Calculated properties

hybrid DFT (HSE06) run on Ga vacancy (V_Ga) near the heterojunction of pseudomorphic Al₀.₅Ga₀.₅N with GaN(0001), 1.0 Å deep in Al₀.₅Ga₀.₅N, from interface 2 (N-polar (0001̄) GaN against Al₀.₅Ga₀.₅N), 4-fold N coordinated (remark: one site in one model; the defect moves or rebonds away from this site; a broken-symmetry spin state; this method missed its lab check) finished: effective correlation energy U (charge +2) = -0.64 eV, effective correlation energy U (charge +1) = 0.31 eV
TASK run on O vacancy near the interface in HfO₂/SiO₂/Si(001), a-HfO₂ region, 0.1 Å from interface 3 (second interface of SiO₂ with HfO₂), 2-fold Hf, 1-fold Si coordinated (remark: one site in one model; a lower structure may be missing; the same calculation in HSE06 missed its lab check) finished: effective correlation energy U (charge +1) = -2.12 eV
HISS run on interstitial O near the a-HfO₂/a-Al₂O₃ interface, inside the amorphous Al₂O₃ film, 1.7 Å off interface 1, +2 state bonded to 2 aluminum and 1 hafnium, -2 state bonded to 3 aluminum (remark: one site in one model; the defect moves or rebonds away from this site; its depth differs with its charge; the same calculation in HSE06 missed its lab check) finished: effective correlation energy U (charge +1) = 0.31 eV, effective correlation energy U (charge 0) = 1.54 eV
hybrid DFT (HSE06) run on indium vacancy near the interface between Al₂O₃ and As-terminated In₀.₅Ga₀.₅As(001), 2.3 Å from interface 2 on the In₀.₅Ga₀.₅As side, lower As-terminated In₀.₅Ga₀.₅As (001) abutting Al₂O₃, 4×As coordination (remark: one site in one model; the defect moves or rebonds away from this site; this method missed its lab check) finished: effective correlation energy U (charge 0) = 0.00 eV
hybrid DFT (HSE06) run on an O vacancy near the interface of amorphous La2O3 on amorphous HfO2, 3.5 Å into the amorphous La2O3 from interface 1, at a site bonded to 4 La (remark: one site in one model; includes a wider rearrangement of the stack; not converged with the cell's size; this method missed its lab check) finished: effective correlation energy U (charge 0) = 0.64 eV
TASK run on interstitial C defect in the near-interface region of a SiO₂/4H-SiC(11̄00) stack, 4H-SiC side of interface 2, 6.2 Å deep, C_1Si_2 in the +2 state, Si_4 in the -2 state (remark: one site in one model; the defect moves or rebonds away from this site; its depth differs with its charge; the same calculation in HSE06 missed its lab check) finished: effective correlation energy U (charge -1) = 0.71 eV
TASK run on As-site vacancy near the interface of Al₂O₃ atop As-terminated GaAs(001), 3.6 Å into the GaAs from interface 1, the upper As-terminated (001) face of GaAs against Al2O3, at a site bonded to 4 Ga (remark: one site in one model; includes a wider rearrangement of the stack; the defect moves or rebonds away from this site; the same calculation in HSE06 missed its lab check) finished: effective correlation energy U (charge +2) = -0.79 eV, effective correlation energy U (charge +1) = 1.18 eV
HISS run on gallium vacancy near the interface of HfO₂ with the (0001) surface of GaN, 6.1 Å into the GaN from interface 1 (Ga-face (0001) GaN against HfO₂), site bonded to 4 N (remark: one site in one model; the defect moves or rebonds away from this site; a broken-symmetry spin state; the same calculation in HSE06 missed its lab check) finished: effective correlation energy U (charge +2) = -0.41 eV, effective correlation energy U (charge +1) = 0.23 eV